Task: estimate the r2SCAN+rVV10 result for a surface As atom (bonded to 2 Ga and In, and to Si of the adsorbate; 0.5 Å below the adsorbate-free surface's top heavy atom) beside reacted SiCl4 (split into Cl3Si (on As) and Cl (on Ga)) on clean In$_{0.5}$Ga$_{0.5}$As(110) surface (adsorbate coverage of 0.69 per nm²) (remark: the alloy is an ordered stand-in; other products may be lower).
Answer: shortest bond length As-Ga 2.50 Å, longest bond length As-Ga 2.61 Å, bond length As-In 2.66 Å and bond length As-Si (to the adsorbate) 2.31 Å